* Ca3Pu2Pb3 (P63/mcm): r2SCAN+rVV10 maximum magnetic moment on an individual atom 5.28 μ_B, J_s 0.49 T, abs((N_↑ − N_↓)/(N_↑ + N_↓)) at E_F 48 %, energy advantage of parallel spin alignment over the best alternative arrangement 14 meV per magnetic atom
* Tb2Ir2Al (Immm): r²SCAN volume 20.2 Å3/atom
* (NH4)2(Br3)Br (P-42m): r2SCAN+rVV10 calculated density 2.77 g/cm^3, energy above the convex hull of competing phases 21 meV atom⁻¹, crystal binding energy relative to isolated atoms 2.94 eV per atom
* WRe2B (Pnma): r²SCAN shear modulus μ 156.1 GPa, elastic modulus 411 GPa